Relaxed structures from a DFT study of the etch step *OH + *OH → *O + H2O(g) (H2O forming from OH and a neighbouring OH; once the site has reacted with 2 HF) on bare α-Al2O3(1-102)

They can include metastable forms, forms that only their symmetry keeps from distorting, and reference structures, such as a clean host or a free molecule. Many lattices were held, and may come from another functional. Learned potentials proposed many of the starting structures, and made any amorphous part.

A slab (60 Al, 2 F and 89 O atoms), relaxed in r2SCAN+rVV10 with the first 50 atoms held:
151
Lattice="10.7983 0 0 0.6738 11.2722 0 0 0 22.5" pbc="T T F"
O 1.942 0.214 6
O 6.597 0.615 6
O 8.556 2.468 6
O 2.412 2.869 6
O 4.371 4.722 6
O 9.026 5.124 6
O 10.985 6.977 6
O 4.842 7.378 6
O 6.8 9.231 6
O 0.657 9.632 6
Al 8.32 0.701 6.405
Al 1.066 1.7 6.405
Al 4.136 2.955 6.405
Al 7.68 3.955 6.405
Al 10.75 5.21 6.405
Al 3.495 6.209 6.405
Al 6.565 7.464 6.405
Al 10.109 8.464 6.405
Al 2.38 9.718 6.405
Al 5.924 10.718 6.405
O 10.227 0.906 6.92
O 4.373 1.151 6.92
O 6.042 3.16 6.92
O 10.987 3.405 6.92
O 1.858 5.415 6.92
O 6.802 5.66 6.92
O 8.472 7.669 6.92
O 2.618 7.914 6.92
O 4.287 9.924 6.92
O 9.231 10.169 6.92
Al 2.884 0.315 7.686
Al 6.163 1.457 7.686
Al 9.498 2.569 7.686
Al 1.978 3.712 7.686
Al 5.314 4.824 7.686
Al 8.592 5.966 7.686
Al 1.129 7.078 7.686
Al 4.408 8.221 7.686
Al 7.743 9.333 7.686
Al 11.021 10.475 7.686
O 7.975 1.322 8.135
O 1.775 1.754 8.135
O 3.79 3.577 8.135
O 8.389 4.008 8.135
O 10.404 5.831 8.135
O 4.204 6.263 8.135
O 6.22 8.086 8.135
O 10.818 8.517 8.135
O 2.035 10.34 8.135
O 6.633 10.772 8.135
O 5.483 1.723 9.416
O 10.085 2.153 9.403
O 1.304 3.988 9.405
O 5.901 4.398 9.419
O 7.911 6.226 9.412
O 1.726 6.66 9.417
O 3.74 8.493 9.406
O 8.346 8.91 9.411
O 10.349 10.744 9.409
O 4.153 11.179 9.412
Al 8.591 0.92 9.805
Al 1.089 2.058 9.784
Al 4.415 3.186 9.804
Al 7.711 4.312 9.805
Al 11.014 5.442 9.805
Al 3.543 6.567 9.811
Al 6.841 7.681 9.807
Al 10.157 8.812 9.808
Al 2.66 9.946 9.799
Al 5.968 11.067 9.803
O 7.093 0.09 10.502
O 1.237 0.364 10.509
O 2.905 2.363 10.503
O 7.835 2.595 10.484
O 9.518 4.607 10.491
O 3.665 4.852 10.515
O 5.343 6.842 10.488
O 10.28 7.1 10.502
O 1.163 9.122 10.493
O 6.099 9.361 10.491
Al 3.037 0.655 11.189
Al 6.35 1.766 11.192
Al 9.607 2.901 11.182
Al 2.173 4.026 11.169
Al 5.476 5.147 11.219
Al 8.769 6.265 11.208
Al 1.294 7.416 11.19
Al 4.614 8.528 11.187
Al 7.915 9.638 11.183
Al 11.208 10.79 11.192
O 0.638 2.827 11.52
O 4.846 0.544 11.585
O 9.46 0.975 11.579
O 5.259 3.211 11.6
O 7.282 5.03 11.602
O 1.095 5.469 11.596
O 3.102 7.326 11.568
O 7.703 7.723 11.582
O 9.726 9.567 11.575
O 3.516 10.002 11.558
O 0.6 7.734 12.844
O 5.213 8.101 12.832
O 7.268 9.925 12.845
O 2.374 1.024 12.895
O 6.934 1.377 12.872
O 8.995 3.162 12.855
O 2.761 3.558 12.909
O 4.77 5.413 12.887
O 9.409 5.857 12.865
O 1.068 10.411 12.862
Al 1.13 2.387 13.161
Al 5.515 0.047 13.255
Al 8.806 1.326 13.339
Al 4.59 3.467 13.326
Al 0.388 5.787 13.294
Al 3.782 7.011 13.315
Al 6.966 7.991 13.329
Al 10.303 9.17 13.315
Al 2.856 10.152 13.266
Al 7.939 4.561 13.358
O 4.663 10.498 13.948
O 2.217 6.179 13.984
O 10.606 1.546 14.076
O 6.35 3.776 14.127
O 7.157 6.268 14.076
O 8.848 8.301 14.077
O 2.95 8.557 14.087
O 9.59 10.832 14.065
O 4.649 1.797 14.171
O 0.718 3.974 14.166
Al 2.442 4.523 14.434
Al 3.246 0.73 14.496
Al 6.607 1.953 14.621
Al 5.521 5.474 14.592
Al 9.048 6.499 14.597
Al 1.33 7.796 14.58
Al 7.969 9.979 14.594
Al 0.71 11.047 14.598
O 6.36 0.184 14.959
O 8.313 2.063 15.014
O 4.054 4.27 15.011
O 8.844 4.729 15.005
O 10.801 6.582 14.965
O 4.648 6.94 15.004
Al 4.861 8.768 15.042
O 6.64 8.807 14.982
O 11.275 9.286 14.991
O 2.441 11.246 15.032
Al 9.75 3.191 15.096
F 10.594 2.93 16.518
F 4.299 9.406 16.479

A slab (60 Al, 2 F and 89 O atoms), relaxed in r2SCAN+rVV10 with the first 50 atoms held:
151
Lattice="10.7983 0 0 0.6738 11.2722 0 0 0 22.5" pbc="T T F"
O 1.942 0.214 6
O 6.597 0.615 6
O 8.556 2.468 6
O 2.412 2.869 6
O 4.371 4.723 6
O 9.026 5.123 6
O 10.985 6.977 6
O 4.841 7.378 6
O 6.8 9.231 6
O 0.657 9.632 6
Al 8.32 0.701 6.405
Al 1.066 1.7 6.405
Al 4.136 2.955 6.405
Al 7.68 3.955 6.405
Al 10.75 5.21 6.405
Al 3.495 6.209 6.405
Al 6.565 7.464 6.405
Al 10.109 8.464 6.405
Al 2.38 9.719 6.405
Al 5.924 10.718 6.405
O 10.227 0.906 6.92
O 4.373 1.151 6.92
O 6.042 3.16 6.92
O 10.987 3.405 6.92
O 1.858 5.415 6.92
O 6.802 5.66 6.92
O 8.472 7.669 6.92
O 2.617 7.914 6.92
O 4.287 9.924 6.92
O 9.231 10.169 6.92
Al 2.884 0.315 7.686
Al 6.163 1.457 7.686
Al 9.498 2.569 7.686
Al 1.979 3.712 7.686
Al 5.314 4.824 7.686
Al 8.592 5.966 7.686
Al 1.129 7.078 7.686
Al 4.408 8.221 7.686
Al 7.743 9.333 7.686
Al 11.021 10.475 7.686
O 7.975 1.323 8.135
O 1.775 1.754 8.135
O 3.791 3.577 8.135
O 8.389 4.008 8.135
O 10.404 5.831 8.135
O 4.204 6.263 8.135
O 6.22 8.086 8.135
O 10.818 8.517 8.135
O 2.035 10.34 8.135
O 6.633 10.772 8.135
O 5.485 1.726 9.414
O 10.089 2.15 9.409
O 1.306 3.979 9.409
O 5.906 4.402 9.415
O 7.915 6.231 9.411
O 1.726 6.66 9.412
O 3.735 8.49 9.411
O 8.34 8.914 9.411
O 10.345 10.744 9.411
O 4.154 11.172 9.413
Al 8.59 0.926 9.803
Al 1.104 2.061 9.799
Al 4.404 3.183 9.807
Al 7.717 4.309 9.803
Al 11.027 5.432 9.803
Al 3.536 6.56 9.805
Al 6.839 7.686 9.804
Al 10.152 8.812 9.804
Al 2.654 9.946 9.801
Al 5.966 11.07 9.805
O 7.094 0.096 10.496
O 1.237 0.35 10.498
O 2.907 2.354 10.504
O 7.845 2.6 10.497
O 9.523 4.603 10.491
O 3.66 4.852 10.506
O 5.341 6.853 10.495
O 10.28 7.104 10.494
O 1.158 9.116 10.492
O 6.096 9.361 10.495
Al 3.038 0.646 11.188
Al 6.343 1.776 11.189
Al 9.642 2.897 11.18
Al 2.176 4.024 11.213
Al 5.47 5.141 11.197
Al 8.785 6.27 11.189
Al 1.284 7.405 11.189
Al 4.599 8.528 11.182
Al 7.904 9.656 11.182
Al 11.208 10.786 11.182
O 4.849 0.542 11.581
O 9.459 0.971 11.582
O 0.653 2.805 11.554
O 5.253 3.221 11.592
O 7.281 5.044 11.581
O 1.09 5.474 11.583
O 3.098 7.312 11.572
O 7.706 7.729 11.576
O 9.713 9.562 11.576
O 3.517 9.991 11.576
O 0.618 7.72 12.846
O 5.219 8.129 12.848
O 2.365 0.965 12.869
O 6.966 1.374 12.856
O 8.999 3.184 12.862
O 2.731 3.588 12.923
O 4.788 5.438 12.855
O 9.406 5.865 12.851
O 7.243 9.953 12.851
O 1.035 10.398 12.851
Al 1.254 2.435 13.241
Al 5.481 0.12 13.289
Al 8.789 1.246 13.309
Al 4.527 3.502 13.33
Al 7.88 4.623 13.31
Al 0.424 5.726 13.315
Al 3.698 6.884 13.293
Al 7.03 7.994 13.303
Al 10.311 9.141 13.304
Al 2.826 10.219 13.286
O 2.199 6.098 14.036
O 4.649 10.545 14.039
O 10.622 1.553 14.091
O 4.699 1.779 14.086
O 6.386 3.791 14.073
O 0.563 3.995 14.098
O 7.149 6.291 14.063
O 8.817 8.309 14.069
O 2.976 8.555 14.069
O 9.59 10.813 14.068
Al 3.145 0.884 14.53
Al 6.628 2.001 14.585
Al 9.709 3.251 14.609
Al 5.51 5.481 14.584
Al 9.054 6.496 14.578
Al 1.327 7.748 14.583
Al 4.871 8.735 14.58
Al 7.949 10.005 14.584
Al 0.697 11.014 14.582
Al 2.387 4.463 14.909
O 6.394 0.225 14.979
O 8.36 2.072 14.985
O 4.162 4.309 14.978
O 8.817 4.731 14.984
O 10.772 6.589 14.959
O 4.636 6.974 14.976
O 6.592 8.842 14.982
O 11.262 9.249 14.982
O 2.432 11.094 14.986
F 2.282 2.364 15.074
F 1.825 4.648 16.47

A slab (60 Al, 2 F and 89 O atoms), relaxed in r2SCAN+rVV10 with the first 50 atoms held:
151
Lattice="10.7983 0 0 0.6738 11.2722 0 0 0 22.5" pbc="T T F"
O 1.942 0.214 6
O 6.597 0.615 6
O 8.556 2.468 6
O 2.412 2.869 6
O 4.371 4.723 6
O 9.026 5.123 6
O 10.985 6.977 6
O 4.841 7.378 6
O 6.8 9.231 6
O 0.657 9.632 6
Al 8.32 0.701 6.405
Al 1.066 1.7 6.405
Al 4.136 2.955 6.405
Al 7.68 3.955 6.405
Al 10.75 5.21 6.405
Al 3.495 6.209 6.405
Al 6.565 7.464 6.405
Al 10.109 8.464 6.405
Al 2.38 9.719 6.405
Al 5.924 10.718 6.405
O 10.227 0.906 6.92
O 4.373 1.151 6.92
O 6.042 3.16 6.92
O 10.987 3.405 6.92
O 1.858 5.415 6.92
O 6.802 5.66 6.92
O 8.472 7.669 6.92
O 2.617 7.914 6.92
O 4.287 9.924 6.92
O 9.231 10.169 6.92
Al 2.884 0.315 7.686
Al 6.163 1.457 7.686
Al 9.498 2.569 7.686
Al 1.979 3.712 7.686
Al 5.314 4.824 7.686
Al 8.592 5.966 7.686
Al 1.129 7.078 7.686
Al 4.408 8.221 7.686
Al 7.743 9.333 7.686
Al 11.021 10.475 7.686
O 7.975 1.323 8.135
O 1.775 1.754 8.135
O 3.791 3.577 8.135
O 8.389 4.008 8.135
O 10.404 5.831 8.135
O 4.204 6.263 8.135
O 6.22 8.086 8.135
O 10.818 8.517 8.135
O 2.035 10.34 8.135
O 6.633 10.772 8.135
O 5.484 1.724 9.413
O 10.095 2.152 9.409
O 1.304 3.977 9.414
O 5.91 4.409 9.409
O 7.917 6.235 9.412
O 1.723 6.659 9.413
O 3.729 8.486 9.41
O 8.339 8.915 9.413
O 10.348 10.742 9.411
O 4.153 11.168 9.411
Al 8.596 0.925 9.804
Al 1.102 2.051 9.803
Al 4.408 3.184 9.805
Al 7.724 4.31 9.804
Al 11.022 5.436 9.804
Al 3.53 6.558 9.803
Al 6.842 7.693 9.804
Al 10.151 8.821 9.808
Al 2.646 9.94 9.798
Al 5.966 11.068 9.803
O 7.091 0.095 10.494
O 1.236 0.343 10.501
O 2.911 2.345 10.502
O 7.85 2.602 10.491
O 9.526 4.606 10.494
O 3.662 4.852 10.498
O 5.339 6.862 10.494
O 10.278 7.109 10.496
O 1.156 9.112 10.499
O 6.092 9.362 10.494
Al 3.035 0.637 11.178
Al 6.356 1.771 11.18
Al 9.652 2.898 11.188
Al 2.162 4.017 11.192
Al 5.477 5.155 11.179
Al 8.781 6.28 11.191
Al 1.277 7.403 11.195
Al 4.598 8.524 11.179
Al 7.904 9.658 11.191
Al 11.206 10.786 11.21
O 4.839 0.539 11.583
O 9.453 0.973 11.571
O 0.667 2.793 11.579
O 5.277 3.23 11.569
O 7.283 5.056 11.58
O 1.087 5.475 11.584
O 3.092 7.31 11.582
O 7.699 7.735 11.582
O 9.709 9.565 11.584
O 3.514 9.983 11.568
O 6.974 1.368 12.841
O 4.801 5.453 12.849
O 2.337 0.895 12.879
O 8.995 3.202 12.854
O 2.785 3.608 12.857
O 9.398 5.885 12.858
O 0.618 7.706 12.862
O 5.202 8.152 12.857
O 7.217 9.953 12.856
O 1.006 10.401 12.883
Al 2.769 10.235 13.231
Al 5.467 0.124 13.29
Al 8.795 1.237 13.303
Al 1.227 2.359 13.31
Al 4.606 3.525 13.285
Al 7.891 4.636 13.309
Al 0.41 5.745 13.314
Al 3.687 6.888 13.303
Al 7.026 8.01 13.313
Al 10.34 9.192 13.33
O 4.743 1.816 14.022
O 10.564 1.541 14.061
O 6.386 3.812 14.062
O 0.551 4.033 14.088
O 2.204 6.054 14.068
O 7.145 6.306 14.076
O 8.815 8.318 14.084
O 2.953 8.591 14.086
O 4.572 10.604 14.112
O 9.538 10.803 14.079
Al 3.176 1.044 14.504
Al 6.629 2.003 14.565
Al 9.694 3.23 14.607
Al 2.433 4.231 14.58
Al 5.512 5.509 14.585
Al 9.053 6.512 14.589
Al 1.315 7.752 14.59
Al 4.849 8.765 14.582
Al 7.928 10.016 14.601
Al 11.251 11.07 14.949
O 6.357 0.236 14.971
O 8.334 2.084 14.966
O 2.217 2.429 14.981
O 4.159 4.333 14.979
O 8.824 4.736 14.985
O 10.778 6.58 14.991
O 4.618 6.994 14.977
O 6.568 8.859 14.989
O 11.271 9.24 14.997
F 2.376 11.107 15.022
F 10.305 0.308 16.513

A slab (60 Al, 2 F and 89 O atoms), relaxed in r2SCAN+rVV10 with the first 50 atoms held:
151
Lattice="10.7983 0 0 0.6738 11.2722 0 0 0 22.5" pbc="T T F"
O 1.942 0.214 6
O 6.597 0.615 6
O 8.556 2.468 6
O 2.412 2.869 6
O 4.371 4.723 6
O 9.026 5.123 6
O 10.985 6.977 6
O 4.841 7.378 6
O 6.8 9.231 6
O 0.657 9.632 6
Al 8.32 0.701 6.405
Al 1.066 1.7 6.405
Al 4.136 2.955 6.405
Al 7.68 3.955 6.405
Al 10.75 5.21 6.405
Al 3.495 6.209 6.405
Al 6.565 7.464 6.405
Al 10.109 8.464 6.405
Al 2.38 9.719 6.405
Al 5.924 10.718 6.405
O 10.227 0.906 6.92
O 4.373 1.151 6.92
O 6.042 3.16 6.92
O 10.987 3.405 6.92
O 1.858 5.415 6.92
O 6.802 5.66 6.92
O 8.472 7.669 6.92
O 2.617 7.914 6.92
O 4.287 9.924 6.92
O 9.231 10.169 6.92
Al 2.884 0.315 7.686
Al 6.163 1.457 7.686
Al 9.498 2.569 7.686
Al 1.979 3.712 7.686
Al 5.314 4.824 7.686
Al 8.592 5.966 7.686
Al 1.129 7.078 7.686
Al 4.408 8.221 7.686
Al 7.743 9.333 7.686
Al 11.021 10.475 7.686
O 7.975 1.323 8.135
O 1.775 1.754 8.135
O 3.791 3.577 8.135
O 8.389 4.008 8.135
O 10.404 5.831 8.135
O 4.204 6.263 8.135
O 6.22 8.086 8.135
O 10.818 8.517 8.135
O 2.035 10.34 8.135
O 6.633 10.772 8.135
O 5.483 1.725 9.416
O 10.097 2.152 9.412
O 1.302 3.977 9.42
O 5.913 4.412 9.408
O 7.92 6.235 9.414
O 1.715 6.658 9.415
O 3.728 8.479 9.4
O 8.34 8.914 9.413
O 10.348 10.741 9.416
O 4.153 11.175 9.402
Al 8.595 0.931 9.81
Al 1.102 2.062 9.805
Al 4.408 3.195 9.808
Al 7.727 4.312 9.808
Al 11.019 5.438 9.809
Al 3.524 6.552 9.805
Al 6.846 7.687 9.8
Al 10.149 8.812 9.802
Al 2.655 9.932 9.784
Al 5.963 11.07 9.799
O 7.088 0.093 10.499
O 1.241 0.345 10.501
O 2.91 2.351 10.51
O 7.853 2.597 10.483
O 9.528 4.61 10.495
O 3.657 4.851 10.503
O 5.342 6.853 10.48
O 10.274 7.112 10.51
O 1.158 9.119 10.513
O 6.09 9.361 10.481
Al 3.025 0.651 11.166
Al 6.357 1.782 11.175
Al 9.66 2.911 11.194
Al 2.16 4.022 11.216
Al 5.489 5.163 11.188
Al 8.768 6.278 11.215
Al 1.28 7.392 11.207
Al 4.612 8.496 11.17
Al 7.879 9.648 11.19
Al 11.212 10.791 11.19
O 3.544 9.981 11.511
O 4.825 0.543 11.585
O 9.473 0.968 11.584
O 0.67 2.791 11.594
O 5.281 3.24 11.561
O 7.296 5.05 11.588
O 1.081 5.481 11.602
O 3.084 7.313 11.578
O 7.684 7.742 11.597
O 9.705 9.562 11.576
O 6.979 1.38 12.831
O 9.014 3.18 12.849
O 5.146 8.148 12.845
O 2.298 0.879 12.902
O 2.785 3.599 12.878
O 4.804 5.458 12.854
O 9.404 5.889 12.877
O 0.605 7.729 12.875
O 7.18 9.948 12.851
O 1.076 10.389 12.895
Al 2.911 10.143 13.151
Al 5.473 0.126 13.273
Al 8.788 1.38 13.298
Al 4.615 3.577 13.269
Al 7.951 4.593 13.336
Al 3.732 6.96 13.341
Al 6.886 8.015 13.338
Al 10.226 9.065 13.26
Al 1.19 2.381 13.352
Al 0.408 5.721 13.358
O 4.801 1.861 13.965
O 9.487 10.8 14.001
O 10.604 1.439 14.122
O 6.405 3.824 14.068
O 0.566 4.026 14.122
O 2.201 6.075 14.088
O 7.134 6.326 14.079
O 8.788 8.333 14.107
O 2.917 8.588 14.089
O 4.457 10.675 14.153
Al 3.286 1.14 14.417
Al 11.184 10.988 14.484
Al 6.63 2.019 14.558
Al 2.427 4.237 14.612
Al 5.528 5.502 14.598
Al 9.011 6.525 14.602
Al 1.322 7.775 14.613
Al 7.876 10.003 14.59
O 6.337 0.243 14.951
O 8.332 2.082 14.985
O 2.222 2.364 14.992
O 4.162 4.312 14.978
O 8.788 4.775 15.013
O 10.749 6.643 14.996
O 4.626 6.961 15.006
O 6.541 8.866 14.996
Al 9.736 3.278 15.108
Al 4.76 8.775 15.095
O 11.308 9.337 15.057
F 4.092 9.35 16.519
F 10.483 3.03 16.576
